Simulation summary

At the r2SCAN level, I4Li2Sr (C2/m) (lattice parameters set to Li2CaI4 values) (remark: without LO-TO splitting) shows a top zone-centre optical mode of 332 cm^-1.